| Formula | Case | Functional | Remark | Result |
|---|---|---|---|---|
| unsupported (111) nanosheet comprising 6 cationic layers of orthorhombic Pca21-ZrO₂ | polar direction [001], 1×2 periodicity, OH⁻/H⁺ adsorbed on the positive/negative surface, 2 of each ion per 92 Å² cell | r2SCAN+rVV10 | not checked against measurements | deviation of the cation interplanar spacing d_1,2 from its bulk value (planes indexed from the surface with positive polarization charge) -0.3 %; deviation of the cation interplanar spacing d_2,3 from its bulk value (planes indexed from the surface with positive polarization charge) -0.2 %; deviation of the cation interplanar spacing d_3,4 from its bulk value (planes indexed from the surface with positive polarization charge) -0.1 %; deviation of the cation interplanar spacing d_4,5 from its bulk value (planes indexed from the surface with positive polarization charge) 0.2 %; deviation of the cation interplanar spacing d_5,6 from its bulk value (planes indexed from the surface with positive polarization charge) -0.4 % |
| unsupported (111) nanosheet comprising 3 cationic layers of orthorhombic Pca21-Hf₀.₅Zr₀.₅O₂ | P ∥ c, alternating Hf/Zr planes, 1 × (OH⁻ on the P+ face, H⁺ on the P− face) adsorbed per 45 Å² | r2SCAN+rVV10 | not checked against measurements | deviation of the cation interplanar spacing d_1,2 from its bulk value (planes indexed from the surface with positive polarization charge) 0.6 %; deviation of the cation interplanar spacing d_2,3 from its bulk value (planes indexed from the surface with positive polarization charge) -0.6 % |
| a free-standing (110) film of 6 cation layers cut from tetragonal (P42/nmc) HfO2 | indexed on a 3.6 × 3.6 × 5.2 Å cell, with 3 H2O taken up on each face per 26 Å² cell | r2SCAN+rVV10 | not checked against measurements | relative change in interlayer spacing from the bulk value for cation layers 1 and 2 (layer 1 at the surface, mean of the two faces) 0.0 %; relative change in interlayer spacing from the bulk value for cation layers 2 and 3 (layer 1 at the surface, mean of the two faces) -0.2 %; relative change in interlayer spacing from the bulk value for cation layers 3 and 4 (layer 1 at the surface, mean of the two faces) 0.1 % |